{"formula": "BeZn4SSe4", "sg": "No. 160", "xc": "r2SCAN", "remark": "without LO-TO splitting", "ω_max(Γ) [cm⁻¹]": 527}
{"formula": "Hg3Sb2I2", "sg": "P-1", "xc": "rVV10", "remark": "doubtful: it relaxed to a cell whose proportions differ from the given one's by over 8%; without LO-TO splitting", "ω_max(Γ) [cm⁻¹]": 165}
{"formula": "Ga2PSb", "sg": "No. 160", "case": "+2.4% (0001) biaxial strain", "xc": "PBEsol", "remark": "without LO-TO splitting", "ω_max(Γ) [cm⁻¹]": 345}
{"formula": "Ti2ZnGe3", "sg": "No. 38", "case": "-1% (100) biaxial strain", "xc": "r2SCAN", "remark": "without LO-TO splitting", "ω_max(Γ) [cm⁻¹]": 314}
{"formula": "LuRuIrGa2", "sg": "No. 119", "xc": "HSE06", "remark": "without LO-TO splitting", "ω_max(Γ) [cm⁻¹]": 286}
{"formula": "SrMgS2O8", "sg": "No. 148", "case": "-1.5% (0001) biaxial strain", "xc": "r2SCAN", "remark": "without LO-TO splitting", "ω_max(Γ) [cm⁻¹]": 1182}
{"formula": "Pt5Ag", "sg": "No. 123", "xc": "PET-OMat-S (machine-learned potential)", "remark": "without LO-TO splitting", "ω_max(Γ) [cm⁻¹]": 179}
{"formula": "stannite Cu2MnSnS4", "sg": "I-42m", "case": "+1% biaxial strain in the (110) plane", "xc": "PBEsol", "remark": "without LO-TO splitting", "ω_max(Γ) [cm⁻¹]": 324}
{"formula": "BaRhIrSi2", "sg": "I-4m2", "xc": "PBEsol", "remark": "without LO-TO splitting", "ω_max(Γ) [cm⁻¹]": 372}
{"formula": "Ba2AgAs", "sg": "R-3m", "xc": "PET-MAD-S 1.6 (machine-learned potential)", "remark": "without LO-TO splitting", "ω_max(Γ) [cm⁻¹]": 132}
{"formula": "Nb2Ru", "sg": "No. 164", "case": "lattice parameters set to Hf2Ru values", "xc": "HSE06", "remark": "without LO-TO splitting", "ω_max(Γ) [cm⁻¹]": 208}
{"formula": "HfSeTe", "sg": "No. 156", "case": "+3.6% uniaxial deformation along [11-20]", "xc": "r²SCAN+D3(BJ)", "remark": "without LO-TO splitting", "ω_max(Γ) [cm⁻¹]": 207}
{"formula": "YRh2PtB", "sg": "No. 123", "xc": "HSE06", "remark": "without LO-TO splitting", "ω_max(Γ) [cm⁻¹]": 579}
{"formula": "Hg4Se3Te", "sg": "R-3m", "xc": "r2SCAN", "remark": "without LO-TO splitting", "ω_max(Γ) [cm⁻¹]": 133}
{"formula": "HfNbVN3", "sg": "No. 8", "xc": "PBEsol", "remark": "without LO-TO splitting", "ω_max(Γ) [cm⁻¹]": 662}
{"formula": "Sb2Te5", "sg": "No. 43", "xc": "r2SCAN", "remark": "without LO-TO splitting", "ω_max(Γ) [cm⁻¹]": 187}
{"formula": "ScTiIrGa", "sg": "No. 99", "xc": "MACE-MPA-0 (machine-learned potential)", "remark": "without LO-TO splitting", "ω_max(Γ) [cm⁻¹]": 251}
{"formula": "Ru2Cu2Zn3Cd", "sg": "No. 69", "case": "+2% (001) biaxial strain", "xc": "SevenNet-0 (machine-learned potential)", "remark": "without LO-TO splitting", "ω_max(Γ) [cm⁻¹]": 231}
{"formula": "ScAgS2", "sg": "No. 5", "xc": "PET-OMat-S+D3(BJ) (machine-learned potential)", "remark": "without LO-TO splitting", "ω_max(Γ) [cm⁻¹]": 325}
{"formula": "Sc4S", "sg": "No. 166", "xc": "MACE-MPA-0 (machine-learned potential)", "remark": "without LO-TO splitting", "ω_max(Γ) [cm⁻¹]": 322}
{"formula": "Mg2Hg2S3Se", "sg": "No. 160", "case": "-3% biaxial (11-20) strain at constant perpendicular cell length", "xc": "MACE-MPA-0 (machine-learned potential)", "remark": "without LO-TO splitting", "ω_max(Γ) [cm⁻¹]": 359}
{"formula": "CrSnO2", "sg": "No. 194", "case": "+0.75% (11-20) biaxial strain", "xc": "PET-OMat-S (machine-learned potential)", "remark": "without LO-TO splitting", "ω_max(Γ) [cm⁻¹]": 558}
{"formula": "Ba2AgGa", "sg": "No. 160", "xc": "r2SCAN", "remark": "without LO-TO splitting", "ω_max(Γ) [cm⁻¹]": 146}
{"formula": "Hf2NbCN2", "sg": "No. 139", "xc": "PBEsol", "remark": "without LO-TO splitting", "ω_max(Γ) [cm⁻¹]": 642}
{"formula": "Ca2Mg2AsTe2Cl", "sg": "No. 44", "xc": "r2SCAN", "remark": "without LO-TO splitting", "ω_max(Γ) [cm⁻¹]": 289}
{"formula": "LaIrAs", "sg": "No. 109", "case": "-2% (100) biaxial strain", "xc": "PET-MAD-S 1.6 (machine-learned potential)", "remark": "without LO-TO splitting", "ω_max(Γ) [cm⁻¹]": 253}
{"formula": "LiNbO3-type ZnTiO3", "case": "+3% (0001) biaxial strain", "xc": "PBEsol", "remark": "without LO-TO splitting", "ω_max(Γ) [cm⁻¹]": 734}
{"formula": "YInI4", "sg": "No. 12", "xc": "r²SCAN+rVV10", "remark": "without LO-TO splitting", "ω_max(Γ) [cm⁻¹]": 176}
{"formula": "TaPd3", "sg": "No. 59", "xc": "MACE-MPA-0 (machine-learned potential)", "remark": "without LO-TO splitting", "ω_max(Γ) [cm⁻¹]": 197}
{"formula": "AgCuZnSiSe4", "sg": "No. 82", "case": "-1% (100) biaxial strain", "xc": "PBEsol", "remark": "without LO-TO splitting", "ω_max(Γ) [cm⁻¹]": 393}
{"formula": "CV2", "sg": "No. 164", "case": "shear strain of +5.4% between the [0001] and [1-100] directions", "xc": "r2SCAN", "remark": "without LO-TO splitting", "ω_max(Γ) [cm⁻¹]": 696}
{"formula": "h-W2N3", "xc": "r²SCAN+D3(BJ)", "remark": "without LO-TO splitting", "ω_max(Γ) [cm⁻¹]": 717}